We ran r2SCAN+rVV10 on C10H10Cl4N6Zn (Cmc21) and found that its number of 3d electrons per zinc atom in filled states is 10, its Zn 3d-band center vs. VBM (occupied states) is -4.56 eV, its number of 2p electrons per carbon atom in filled states is 2.5, its C 2p-band center vs. VBM (occupied states) is -5.09 eV, its number of 2p electrons per nitrogen atom in filled states is 3.3 and its N 2p-band center vs. VBM (occupied states) is -5.17 eV.

We ran r²SCAN on TiFe4Ga3 (Pmmm, orthorhombic) and found that its number of 3d electrons per titanium atom in filled states is 3.0, its occupied Ti 3d band centre relative to EF is -2.10 eV, its number of 3d electrons per iron atom in filled states is 6.7, its occupied Fe 3d band centre relative to EF is -2.83 eV, its number of 4s electrons per gallium atom in filled states is 1.1 and its occupied Ga 4s band centre relative to EF is -7.46 eV.